Relaxed structures from a DFT study of antisite disorder in CoSi (P213); long-range order parameter 0.90, where 1 is ordered and 0 random, begun with parallel moments

They can include metastable forms, forms that only their symmetry keeps from distorting, and reference structures, such as a clean host or a free molecule. Many lattices were held, and may come from another functional. Learned potentials proposed many of the starting structures, and made any amorphous part.

A periodic cell (96 Co and 96 Si atoms, net moment 2.6 μB), relaxed in PBEsol with the lattice free:
192
Lattice="-0.0494 -8.8522 -8.8702 -0.0183 -8.7972 8.8153 -13.2176 -4.4632 -0.037" pbc="T T T"
Co -12.571 -12.673 -8.254
Si -7.383 -10.501 -8.051
Si -2.924 -10.167 -8.037
Si -10.378 -12.623 -7.355
Co -5.078 -10.554 -7.311
Co -9.504 -10.475 -7.31
Co -0.696 -10.401 -7.331
Si -1.386 -8.169 -7.266
Co -11.708 -13.935 -6.035
Co -7.321 -13.943 -6.024
Co -7.302 -9.518 -5.983
Si -8.209 -11.798 -5.93
Si -12.588 -11.661 -5.928
Co -2.929 -9.456 -5.935
Si -3.763 -11.636 -5.751
Si -3.718 -7.281 -5.849
Si -9.553 -13.987 -5.161
Si -5.144 -13.925 -5.161
Co -10.416 -11.732 -5.093
Co -6.034 -11.686 -5.084
Si -9.534 -9.578 -5.126
Si -0.68 -9.559 -5.108
Si -5.139 -9.524 -5.114
Co -1.566 -7.446 -5.144
Co -1.586 -11.608 -5.033
Co -5.974 -7.228 -5.009
Si -2.788 -14.681 -3.94
Si -2.576 -5.876 -3.941
Co -12.53 -16.98 -3.789
Si -11.719 -14.798 -3.768
Co -12.594 -12.654 -3.823
Co -8.218 -12.636 -3.795
Co -3.815 -12.604 -3.771
Si -11.815 -10.35 -3.824
Co -8.207 -8.233 -3.806
Co -3.829 -8.108 -3.754
Si -7.368 -14.762 -3.746
Si -7.357 -10.407 -3.729
Si -2.91 -10.353 -3.697
Co -12.486 -8.168 -3.736
Si -1.475 -3.857 -3.06
Si -10.364 -16.996 -2.951
Si -1.471 -12.607 -2.998
Si -5.022 -6.032 -3.039
Co -9.51 -14.816 -2.909
Co -5.054 -14.781 -2.93
Si -10.377 -12.581 -2.943
Si -5.955 -12.563 -2.924
Co -9.504 -10.439 -2.896
Co -5.077 -10.422 -2.866
Co -0.652 -10.392 -2.852
Si -5.993 -8.316 -2.939
Si -10.347 -8.179 -2.922
Si -1.499 -8.154 -2.923
Co -0.753 -14.879 -2.78
Co -0.612 -6.033 -2.746
Si -3.437 -15.993 -1.971
Co -7.156 -5.132 -1.76
Co -11.712 -18.374 -1.69
Si -7.45 -18.378 -1.667
Co -2.848 -9.448 -1.663
Co -2.892 -5.155 -1.672
Si -3.882 -3.183 -1.689
Si -12.536 -16.187 -1.577
Si -8.185 -16.02 -1.553
Co -11.68 -13.94 -1.6
Co -7.273 -13.913 -1.586
Co -2.872 -13.799 -1.643
Co -11.668 -9.535 -1.589
Co -7.295 -9.522 -1.578
Si -8.134 -7.354 -1.564
Si -12.521 -11.811 -1.541
Si -8.17 -11.753 -1.548
Si -12.513 -7.392 -1.549
Si -3.674 -7.374 -1.525
Si -3.698 -11.619 -1.435
Co -5.899 -7.222 -0.907
Si -5.104 -13.948 -0.797
Si -9.744 -18.399 -0.669
Si -5.116 -18.402 -0.667
Co -5.882 -16.232 -0.69
Co -10.402 -16.121 -0.687
Si -9.56 -13.952 -0.73
Si -0.671 -13.91 -0.747
Co -1.493 -11.784 -0.733
Co -10.395 -11.728 -0.688
Co -6.034 -11.686 -0.705
Si -9.543 -9.579 -0.734
Co -10.391 -7.298 -0.671
Co -1.554 -7.312 -0.692
Si -9.523 -5.198 -0.692
Si -5.137 -5.085 -0.707
Si -0.725 -5.103 -0.68
Si -0.791 -9.602 -0.638
Si -5.082 -9.514 -0.629
Co -1.678 -16.052 -0.522
Co -1.91 -2.852 -0.511
Co -8.172 -17.144 0.425
Si -3.746 -16.663 0.355
Si -11.777 -19.236 0.623
Co -12.572 -17.056 0.592
Si -7.311 -14.808 0.604
Si -2.783 -14.472 0.612
Co -12.61 -12.669 0.586
Co -8.223 -12.643 0.588
Co -3.92 -12.618 0.575
Si -11.735 -10.405 0.648
Co -2.874 -10.366 0.626
Co -12.59 -8.224 0.578
Co -8.278 -8.218 0.55
Co -3.767 -8.111 0.61
Co -8.171 -3.871 0.619
Si -11.729 -14.803 0.672
Si -7.308 -10.268 0.663
Si -7.226 -6.107 0.694
Si -2.838 -6.064 0.653
Si -11.705 -5.985 0.685
Si -3.692 -3.704 0.857
Co -4.986 -14.999 1.418
Si -6.035 -12.534 1.407
Si -1.57 -8.267 1.439
Co -4.982 -5.702 1.41
Si -6.047 -17.055 1.487
Si -10.355 -16.965 1.464
Co -9.468 -14.848 1.505
Co -0.683 -14.741 1.464
Si -10.392 -12.573 1.478
Si -1.537 -12.454 1.536
Co -9.499 -10.444 1.514
Co -5.16 -10.42 1.488
Si -10.333 -8.159 1.486
Co -5.963 -8.051 1.504
Co -0.687 -6.045 1.467
Si -6.076 -3.73 1.528
Co -0.581 -10.395 1.631
Co -9.447 -6.015 1.551
Si -1.274 -3.813 1.777
Co -11.592 -18.326 2.743
Co -7.311 -13.935 2.743
Co -2.974 -13.839 2.744
Si -3.731 -11.643 2.719
Co -2.953 -4.957 2.706
Si -8.181 -16.179 2.833
Co -11.724 -13.872 2.816
Si -8.201 -11.767 2.82
Co -11.61 -9.479 2.763
Co -7.391 -9.541 2.836
Co -2.978 -9.42 2.802
Si -8.05 -7.377 2.808
Si -3.916 -7.269 2.757
Si -12.635 -16.307 2.908
Si -12.646 -11.691 2.899
Si -12.51 -7.368 2.928
Si -5.151 -13.853 3.42
Si -5.229 -9.399 3.495
Co -5.991 -11.688 3.634
Co -1.697 -7.343 3.61
Co -10.4 -16.105 3.709
Si -9.603 -13.941 3.652
Co -0.683 -13.914 3.718
Co -1.684 -11.606 3.743
Si -9.532 -9.53 3.716
Co -10.316 -7.29 3.745
Co -10.44 -11.671 3.76
Si -0.782 -9.455 3.796
Co -6.036 -7.164 3.84
Co -0.688 -5.147 3.774
Si -7.507 -14.786 4.943
Si -7.352 -10.41 4.883
Si -2.95 -10.226 4.889
Co -3.894 -8.155 4.853
Si -11.771 -14.782 5.048
Co -3.918 -12.769 4.966
Co -12.611 -12.621 5.03
Co -8.252 -12.619 4.987
Si -11.903 -10.335 4.982
Co -8.101 -8.262 5.216
Si -6.059 -12.417 5.781
Si -10.415 -12.546 5.872
Si -5.84 -8.073 5.916
Co -9.514 -14.819 5.95
Co -0.734 -10.558 6.049
Co -9.358 -10.407 6.047
Co -5.023 -10.357 5.982
Co -1.693 -8.319 6.062
Co -11.673 -13.931 7.21
Si -12.603 -11.808 7.243
Si -2.882 -9.778 7.181
Si -8.264 -11.954 7.262
Co -10.416 -11.733 8.129
Co -6.11 -11.564 8.063
Si -0.619 -9.461 8.076

A periodic cell (96 Co and 96 Si atoms, net moment 9.9 μB), relaxed in PBEsol with the lattice free:
192
Lattice="-0.0498 -8.8536 -8.8703 -0.0127 -8.8 8.8168 -13.2168 -4.4603 -0.0411" pbc="T T T"
Co -12.569 -12.672 -8.259
Si -7.381 -10.499 -8.054
Si -2.922 -10.169 -8.04
Si -10.375 -12.623 -7.359
Co -5.077 -10.555 -7.313
Co -9.504 -10.473 -7.312
Co -0.693 -10.402 -7.329
Si -1.388 -8.169 -7.262
Co -11.704 -13.939 -6.04
Co -7.319 -13.94 -6.024
Co -7.302 -9.517 -5.985
Si -8.207 -11.796 -5.931
Si -12.579 -11.679 -5.937
Co -2.926 -9.456 -5.936
Si -3.717 -7.284 -5.85
Si -3.761 -11.638 -5.755
Si -9.55 -13.986 -5.162
Si -5.144 -13.925 -5.159
Co -10.414 -11.731 -5.099
Co -6.032 -11.685 -5.082
Si -9.536 -9.576 -5.13
Si -0.68 -9.555 -5.108
Si -5.138 -9.524 -5.118
Co -1.561 -7.429 -5.134
Co -1.586 -11.605 -5.035
Co -5.974 -7.227 -5.011
Si -2.783 -14.685 -3.935
Si -2.59 -5.877 -3.929
Co -12.526 -16.98 -3.788
Si -11.718 -14.798 -3.772
Co -12.588 -12.655 -3.827
Co -8.219 -12.635 -3.797
Co -3.812 -12.607 -3.775
Si -11.8 -10.359 -3.817
Co -8.206 -8.231 -3.81
Co -3.832 -8.108 -3.751
Si -7.365 -14.762 -3.749
Si -7.356 -10.405 -3.732
Si -2.909 -10.352 -3.698
Co -12.497 -8.178 -3.745
Si -10.36 -16.998 -2.954
Si -1.47 -12.612 -3.007
Si -5.023 -6.028 -3.039
Si -1.488 -3.846 -3.038
Co -9.508 -14.816 -2.911
Co -5.052 -14.781 -2.929
Si -10.375 -12.58 -2.945
Si -5.955 -12.563 -2.926
Co -9.502 -10.436 -2.898
Co -5.075 -10.417 -2.87
Co -0.653 -10.395 -2.852
Si -5.995 -8.312 -2.941
Si -10.349 -8.178 -2.926
Si -1.496 -8.156 -2.921
Co -0.747 -14.88 -2.775
Co -0.614 -6.027 -2.756
Si -3.436 -15.999 -1.97
Co -7.151 -5.13 -1.764
Co -11.708 -18.372 -1.691
Si -7.44 -18.382 -1.67
Co -2.849 -9.453 -1.659
Co -2.897 -5.154 -1.67
Si -3.884 -3.179 -1.69
Si -12.535 -16.185 -1.582
Si -8.181 -16.023 -1.557
Co -11.677 -13.94 -1.603
Co -7.27 -13.914 -1.587
Co -2.864 -13.8 -1.644
Si -8.17 -11.755 -1.55
Co -11.67 -9.532 -1.594
Co -7.299 -9.522 -1.582
Si -12.513 -7.389 -1.551
Si -8.137 -7.353 -1.569
Si -12.524 -11.808 -1.546
Si -3.711 -11.642 -1.464
Si -3.674 -7.371 -1.523
Co -5.914 -7.219 -0.899
Si -5.101 -13.953 -0.796
Si -9.738 -18.4 -0.673
Si -5.105 -18.405 -0.666
Co -5.878 -16.235 -0.693
Co -10.399 -16.122 -0.688
Si -9.557 -13.954 -0.732
Si -0.67 -13.913 -0.743
Co -1.507 -11.776 -0.728
Co -10.396 -11.729 -0.69
Co -6.032 -11.684 -0.707
Si -9.543 -9.578 -0.736
Co -10.388 -7.299 -0.674
Co -1.548 -7.319 -0.691
Si -9.521 -5.196 -0.695
Si -5.134 -5.086 -0.703
Si -0.726 -5.106 -0.679
Si -0.768 -9.596 -0.649
Si -5.104 -9.516 -0.643
Co -1.675 -16.058 -0.52
Co -1.906 -2.854 -0.514
Co -8.167 -17.146 0.423
Si -3.74 -16.67 0.359
Co -8.27 -8.216 0.549
Si -11.768 -19.235 0.615
Co -12.57 -17.053 0.581
Si -7.307 -14.81 0.603
Si -2.78 -14.478 0.612
Co -12.603 -12.669 0.585
Co -8.222 -12.645 0.585
Co -3.913 -12.617 0.572
Si -11.731 -10.404 0.644
Co -2.858 -10.37 0.615
Co -12.587 -8.223 0.574
Co -3.763 -8.144 0.596
Co -8.171 -3.865 0.617
Si -11.727 -14.803 0.674
Si -7.31 -10.277 0.662
Si -7.233 -6.09 0.693
Si -2.843 -6.075 0.651
Si -11.702 -5.984 0.681
Si -3.689 -3.707 0.856
Co -4.978 -15.003 1.418
Si -6.034 -12.541 1.403
Si -1.552 -8.244 1.45
Co -4.984 -5.706 1.417
Si -6.042 -17.058 1.484
Si -10.351 -16.968 1.462
Co -9.464 -14.85 1.503
Co -0.668 -14.755 1.472
Si -10.39 -12.573 1.477
Si -1.519 -12.472 1.534
Co -9.496 -10.442 1.512
Co -5.144 -10.432 1.491
Si -10.33 -8.157 1.482
Co -5.952 -8.062 1.496
Co -9.446 -6.013 1.548
Co -0.681 -6.04 1.466
Si -6.073 -3.728 1.527
Co -0.588 -10.398 1.637
Si -1.271 -3.814 1.78
Co -11.595 -18.33 2.739
Co -7.308 -13.937 2.743
Co -2.955 -13.842 2.748
Si -3.733 -11.657 2.739
Co -2.952 -4.959 2.705
Si -8.177 -16.181 2.832
Co -11.717 -13.873 2.82
Si -8.198 -11.769 2.817
Co -11.607 -9.478 2.759
Co -7.388 -9.537 2.832
Co -2.957 -9.426 2.791
Si -8.058 -7.373 2.813
Si -3.892 -7.267 2.757
Si -12.615 -16.289 2.9
Si -12.64 -11.688 2.899
Si -12.508 -7.368 2.927
Si -5.144 -13.858 3.417
Si -5.222 -9.405 3.498
Co -5.991 -11.692 3.63
Co -1.69 -7.34 3.616
Co -10.397 -16.109 3.711
Si -9.596 -13.94 3.651
Co -0.681 -13.884 3.707
Co -1.682 -11.614 3.746
Si -9.53 -9.528 3.714
Co -10.315 -7.288 3.744
Co -10.433 -11.668 3.758
Si -0.781 -9.457 3.806
Co -6.034 -7.166 3.829
Co -0.685 -5.145 3.775
Si -7.501 -14.786 4.942
Si -7.343 -10.408 4.883
Si -2.95 -10.234 4.888
Co -3.892 -8.163 4.852
Si -11.766 -14.784 5.048
Co -3.915 -12.771 4.965
Co -12.602 -12.62 5.026
Co -8.244 -12.618 4.987
Si -11.901 -10.334 4.979
Co -8.097 -8.26 5.211
Si -6.055 -12.42 5.779
Co -9.509 -14.82 5.948
Si -10.408 -12.543 5.869
Si -5.838 -8.07 5.914
Co -9.348 -10.406 6.046
Co -5.032 -10.358 5.984
Co -0.722 -10.56 6.05
Co -1.689 -8.321 6.057
Co -11.665 -13.931 7.209
Si -12.595 -11.807 7.239
Si -2.874 -9.78 7.178
Si -8.256 -11.955 7.261
Co -10.407 -11.735 8.128
Co -6.101 -11.566 8.064
Si -0.613 -9.461 8.077

A periodic cell (96 Co and 96 Si atoms, net moment 9.9 μB), relaxed in PBEsol with the lattice free:
192
Lattice="-0.0524 -8.8552 -8.8701 -0.0083 -8.7953 8.8102 -13.2142 -4.4582 -0.048" pbc="T T T"
Co -12.561 -12.664 -8.258
Si -2.892 -10.23 -8.045
Si -10.37 -12.611 -7.362
Co -5.062 -10.541 -7.323
Co -0.682 -10.408 -7.322
Si -1.373 -8.171 -7.253
Co -11.698 -13.928 -6.043
Co -7.317 -13.929 -6.035
Co -7.303 -9.507 -5.992
Co -2.934 -9.434 -5.977
Si -8.203 -11.786 -5.943
Si -12.576 -11.667 -5.939
Si -3.756 -11.643 -5.768
Si -3.72 -7.258 -5.832
Si -9.546 -13.978 -5.17
Si -5.141 -13.921 -5.167
Co -10.411 -11.722 -5.105
Co -6.026 -11.678 -5.096
Si -9.537 -9.568 -5.136
Si -5.136 -9.516 -5.128
Si -0.679 -9.549 -5.107
Co -1.561 -7.427 -5.127
Co -1.591 -11.594 -5.037
Co -5.978 -7.22 -5.01
Si -2.789 -14.728 -3.907
Si -2.589 -5.864 -3.922
Co -12.521 -16.974 -3.796
Si -11.715 -14.792 -3.778
Si -7.362 -14.753 -3.764
Co -12.584 -12.647 -3.831
Co -8.215 -12.624 -3.809
Co -3.805 -12.617 -3.786
Si -11.802 -10.351 -3.824
Co -8.211 -8.224 -3.815
Co -3.833 -8.107 -3.753
Si -7.357 -10.398 -3.745
Si -2.912 -10.343 -3.712
Co -12.503 -8.171 -3.741
Si -10.356 -16.987 -2.96
Si -10.371 -12.573 -2.953
Si -1.474 -12.62 -3.017
Si -5.029 -6.023 -3.027
Si -1.49 -3.834 -3.015
Co -9.504 -14.806 -2.92
Co -5.063 -14.775 -2.938
Si -5.954 -12.558 -2.941
Co -9.502 -10.429 -2.906
Co -5.075 -10.414 -2.885
Co -0.655 -10.392 -2.857
Si -6 -8.309 -2.949
Si -10.35 -8.172 -2.929
Si -1.496 -8.152 -2.919
Co -0.733 -14.873 -2.77
Co -0.618 -6.019 -2.751
Si -3.506 -16.023 -1.92
Co -7.16 -5.123 -1.765
Co -11.702 -18.362 -1.695
Si -7.427 -18.376 -1.69
Co -2.853 -9.456 -1.664
Co -2.915 -5.15 -1.654
Si -3.892 -3.166 -1.696
Si -12.535 -16.18 -1.592
Si -8.173 -16.013 -1.57
Co -11.676 -13.934 -1.613
Co -7.27 -13.904 -1.598
Co -2.87 -13.82 -1.648
Si -12.521 -11.801 -1.556
Si -8.17 -11.746 -1.56
Co -11.668 -9.529 -1.599
Co -7.299 -9.517 -1.591
Si -12.515 -7.384 -1.551
Si -8.141 -7.347 -1.576
Si -3.707 -11.646 -1.48
Si -3.677 -7.373 -1.522
Co -5.917 -7.215 -0.91
Si -5.103 -13.945 -0.802
Si -9.728 -18.388 -0.686
Si -5.083 -18.404 -0.684
Co -5.834 -16.237 -0.706
Co -10.395 -16.114 -0.7
Si -9.556 -13.945 -0.741
Si -0.675 -13.917 -0.742
Co -1.512 -11.782 -0.742
Co -10.392 -11.723 -0.7
Co -6.03 -11.681 -0.72
Si -9.542 -9.572 -0.742
Si -0.775 -9.6 -0.652
Si -5.101 -9.514 -0.656
Co -10.385 -7.293 -0.678
Co -1.546 -7.321 -0.694
Si -9.515 -5.187 -0.698
Si -5.148 -5.076 -0.699
Si -0.726 -5.109 -0.674
Co -1.695 -16.072 -0.513
Co -1.886 -2.881 -0.533
Co -8.154 -17.13 0.405
Si -3.733 -16.701 0.447
Co -8.267 -8.211 0.542
Si -11.762 -19.221 0.604
Co -12.571 -17.044 0.573
Si -7.302 -14.804 0.586
Si -2.787 -14.481 0.609
Co -12.598 -12.665 0.571
Co -8.218 -12.637 0.575
Co -3.906 -12.613 0.561
Si -11.727 -10.399 0.637
Co -2.845 -10.38 0.612
Si -7.304 -10.272 0.65
Co -12.581 -8.223 0.571
Co -3.753 -8.16 0.594
Co -8.164 -3.853 0.614
Si -7.383 -19.28 0.748
Si -11.725 -14.797 0.662
Si -7.229 -6.087 0.69
Si -2.839 -6.095 0.659
Si -11.691 -5.978 0.68
Si -3.662 -3.745 0.846
Co -4.986 -14.984 1.417
Si -6.026 -12.539 1.39
Si -1.542 -8.252 1.448
Co -4.99 -5.707 1.421
Co -9.508 -19.255 1.491
Si -10.349 -16.957 1.45
Si -6.051 -17.037 1.477
Co -9.463 -14.842 1.49
Co -0.67 -14.75 1.465
Si -10.388 -12.567 1.467
Si -1.519 -12.469 1.535
Co -9.494 -10.434 1.505
Co -5.137 -10.432 1.477
Si -10.325 -8.15 1.479
Co -5.944 -8.065 1.476
Co -9.439 -6.003 1.542
Co -0.678 -6.047 1.471
Si -6.058 -3.716 1.518
Co -0.583 -10.397 1.636
Si -1.254 -3.824 1.796
Co -11.591 -18.318 2.728
Co -7.308 -13.93 2.73
Co -2.958 -13.832 2.746
Si -3.726 -11.65 2.729
Si -3.89 -7.275 2.749
Co -2.944 -4.976 2.705
Si -8.178 -16.168 2.823
Co -11.715 -13.867 2.811
Si -8.195 -11.764 2.802
Co -11.606 -9.472 2.755
Co -7.384 -9.53 2.818
Co -2.95 -9.429 2.792
Si -8.053 -7.365 2.8
Si -12.615 -16.281 2.897
Si -12.634 -11.682 2.895
Si -12.498 -7.358 2.926
Si -5.149 -13.847 3.418
Si -5.219 -9.403 3.482
Si -9.596 -13.93 3.639
Co -5.991 -11.687 3.614
Co -1.688 -7.341 3.612
Co -10.397 -16.098 3.701
Co -0.679 -13.877 3.702
Co -10.43 -11.66 3.748
Si -9.525 -9.519 3.702
Co -10.306 -7.28 3.735
Co -1.679 -11.606 3.757
Si -0.776 -9.453 3.807
Co -6.031 -7.158 3.808
Co -0.691 -5.144 3.785
Co -3.899 -8.158 4.846
Si -7.502 -14.773 4.932
Si -7.344 -10.402 4.864
Si -2.957 -10.226 4.895
Si -11.761 -14.773 5.043
Co -3.913 -12.758 4.963
Co -12.602 -12.612 5.024
Co -8.245 -12.608 4.975
Si -11.887 -10.323 4.975
Co -8.096 -8.245 5.193
Si -6.057 -12.412 5.766
Co -9.509 -14.809 5.938
Si -10.404 -12.532 5.862
Si -5.846 -8.061 5.892
Co -9.342 -10.393 6.035
Co -5.057 -10.347 5.969
Co -0.724 -10.532 6.057
Co -1.715 -8.278 6.055
Co -11.656 -13.92 7.205
Si -12.584 -11.795 7.236
Si -2.843 -9.769 7.188
Si -8.249 -11.937 7.252
Co -10.397 -11.719 8.12
Co -6.091 -11.556 8.058
Si -0.597 -9.451 8.088
